Calculated properties

Formula	Space group	System	Theory	Remark	Result
Si(100)-(2×1) surface with every surface dimer terminated by one H per atom	-	etch step (*Ge)(*Si)(*SiH)SiH + H(g) → (*Si)(*SiH)SiH2 + *Ge• (H• breaking the Si-Ge back bond, from the Si side; Ge in place of one of the site's Si neighbours), surface unit cell of 1.18 nm²	r²SCAN+rVV10	-	length of the new Si-H bond in the product 1.50 Å
HfZrO4	Pc	Ti on Hf's site, polar orthorhombic phase, Hf and Zr in alternate (001) planes, charge -1, spin 1/2, about C1 symmetry, nucleus: O with 1 Hf at 2.01 Å, 1 Zr at 2.11 Å and 1 Ti at 2.13 Å, 2.13 Å from the atom with the most spin	r²SCAN on HSE06 geometries	in a test radical the isotropic part was over 25% off the all-electron value	isotropic ¹⁷O hyperfine coupling a -0.78 MHz; axial ¹⁷O hyperfine coupling b (A∥ = a + 2b) -1.38 MHz